Simulation summary

Compound  Space group  Method  Remark  Result
AgBTi  Cmcm  PET-OMAD-S (machine-learned potential)  -  Voigt–Reuss–Hill shear modulus 91.64 GPa; polycrystalline Young's modulus (Hill) 230.4 GPa; Poisson's ratio (Voigt–Reuss–Hill average) 0.257; longitudinal sound speed in the polycrystalline material 6.121 km/s; polycrystalline transverse sound velocity 3.500 km/s; Debye temperature (elastic) 501.3 K
MgZn3Se3Te  Pmm2  DFT-PBEsol  doubtful  ⟨ε_∞⟩ 7.100; directionally averaged long-wavelength refractive index 2.665